LiMn3O4 (Cmmm)
functional: r2SCAN+U
magnetic moment: 0.00 μB/atom

Fe5AsN4 (I-4m2)
functional: r2SCAN+rVV10
magnetic moment: 0.00 μB/atom

BaAuGaSe3 (P4/n)
functional: r²SCAN
magnetic moment: 0.00 μB/atom

Sc2CHF (P3m1)
functional: r2SCAN+rVV10
magnetic moment: 0.00 μB/atom